{"compound": "orthorhombic RbPO3", "space_group": "Cmcm, no. 63", "method": "an optimally tuned hybrid (PBE-based)", "tuned SR EXX fraction [%]": 36.0, "WF spread Ω for the orbital used to tune the hybrid [Å²]": 1.75}
{"compound": "triclinic ThLaCaB3N6", "space_group": "P-1, no. 2", "method": "an optimally tuned hybrid (PBE-based)", "tuned SR EXX fraction [%]": 19.2, "WF spread Ω for the orbital used to tune the hybrid [Å²]": 2.18}
{"compound": "BaAgCuSiSe4", "space_group": "I-4", "method": "an optimally tuned hybrid (PBE-based)", "tuned SR EXX fraction [%]": 33.3, "WF spread Ω for the orbital used to tune the hybrid [Å²]": 2.56}
{"compound": "monoclinic Sc4MgPbK6S12", "space_group": "P2/m, no. 10", "method": "an optimally tuned hybrid (PBE-based)", "tuned SR EXX fraction [%]": 35.2, "WF spread Ω for the orbital used to tune the hybrid [Å²]": 2.18}
{"compound": "cooperite (PtS)", "method": "an optimally tuned hybrid (PBE-based)", "tuned SR EXX fraction [%]": 21.5, "WF spread Ω for the orbital used to tune the hybrid [Å²]": 1.48}
{"compound": "orthorhombic bismuth vanadium oxide BiVO4", "space_group": "Ama2, no. 40", "method": "an optimally tuned hybrid (PBE-based)", "tuned SR EXX fraction [%]": 19.3, "WF spread Ω for the orbital used to tune the hybrid [Å²]": 1.07}
{"compound": "tetragonal Cs3In5Ga4 intermetallic", "space_group": "I-4m2, no. 119", "method": "an optimally tuned hybrid (PBE-based)", "tuned SR EXX fraction [%]": 14.5, "WF spread Ω for the orbital used to tune the hybrid [Å²]": 7.01}
{"compound": "monoclinic TlCd5O7H6F5", "space_group": "Pm, no. 6", "method": "an optimally tuned hybrid (PBE-based)", "tuned SR EXX fraction [%]": 20.8, "WF spread Ω for the orbital used to tune the hybrid [Å²]": 0.94}
{"compound": "BaZrSe3", "space_group": "Pnma", "method": "an optimally tuned hybrid (PBE-based)", "tuned SR EXX fraction [%]": 30.9, "WF spread Ω for the orbital used to tune the hybrid [Å²]": 2.94}
{"compound": "orthorhombic sodium silver palladium telluride Na3AgPd2Te4", "space_group": "Pmn21, no. 31", "method": "an optimally tuned hybrid (PBE-based)", "tuned SR EXX fraction [%]": 31.4, "WF spread Ω for the orbital used to tune the hybrid [Å²]": 3.21}
{"compound": "orthorhombic ordered Ba0.5Ca0.5Ga2O4", "space_group": "Imm2, no. 44", "method": "an optimally tuned hybrid (PBE-based)", "tuned SR EXX fraction [%]": 28.0, "WF spread Ω for the orbital used to tune the hybrid [Å²]": 1.10}
{"compound": "chalcopyrite GaLiTe2", "space_group": "I-42d, no. 122", "method": "an optimally tuned hybrid (PBE-based)", "tuned SR EXX fraction [%]": 35.0, "WF spread Ω for the orbital used to tune the hybrid [Å²]": 2.89}